We ran rev-vdW-DF2 on an ordered monolayer of the thiol C6H5F9S (R-SH → RS* + ½ H2, R = 1H,1H,2H,2H-perfluorohexyl) on bare Ag(111) (2.78 molecules per nm², 1 per cell) (remark: not checked against measurements) and found that its φ (uncoated substrate) is 4.77 eV.
We ran optB88-vdW on rev-vdW-DF2 geometries on an ordered monolayer of the thiol C6H6S (R-SH → RS* + ½ H2, R = phenyl) on bare Ta(110) surface (4.35 molecules per nm², 2 per cell) (remark: not checked against measurements; noisy by about 0.05 eV) and found that its φ (uncoated substrate) is 5.00 eV.
When an ordered monolayer of the carboxylic acid C5H10O2 (R-COOH → RCOO* + ½ H2, R = butyl) on bare Co(0001) (5.44 molecules per nm², 2 per cell) is calculated with optB88-vdW on rev-vdW-DF2 geometries (remark: not checked against measurements; noisy by about 0.05 eV), the φ (uncoated substrate) is 5.22 eV.
We ran optB88-vdW on rev-vdW-DF2 geometries on an ordered monolayer of the carboxylic acid C13H26O2 (R-COOH → RCOO* + ½ H2, R = dodecyl) on bare TiN(100) surface (3.2 molecules per nm², 2 per cell) (remark: not checked against measurements; noisy by about 0.05 eV) and found that its φ (uncoated substrate) is 3.19 eV.
We ran optB88-vdW on rev-vdW-DF2 geometries on an ordered monolayer of the phosphonic acid C8H19O3P (R-PO(OH)2 → RPO3* + H2, R = octyl) on bare Cu(100) (4.51 molecules per nm², 2 per cell) (remark: not checked against measurements; noisy by about 0.05 eV) and found that its φ (uncoated substrate) is 4.83 eV.
We ran optB88-vdW on rev-vdW-DF2 geometries on an ordered monolayer of the phosphonic acid C12H11O3P (R-PO(OH)2 → RPO3H* + ½ H2, R = biphenyl-4-yl) on bare W(110) (4.72 molecules per nm², 2 per cell) (remark: not checked against measurements; noisy by about 0.05 eV) and found that its φ (uncoated substrate) is 5.06 eV.
We ran optB88-vdW on rev-vdW-DF2 geometries on an ordered monolayer of the alkyne C10H18 (R-C≡CH → RCC* + ½ H2, R = octyl) on bare Mo(110) surface (4.09 molecules per nm², 2 per cell) (remark: not checked against measurements; noisy by about 0.05 eV) and found that its φ (uncoated substrate) is 4.85 eV.
We ran optB88-vdW on rev-vdW-DF2 geometries on an ordered monolayer of the phosphonic acid C12H11O3P (R-PO(OH)2 → RPO3H* + ½ H2, R = biphenyl-4-yl) on bare Ru(0001) surface (4.54 molecules per nm², 2 per cell) (remark: not checked against measurements; noisy by about 0.05 eV) and found that its φ (uncoated substrate) is 5.32 eV.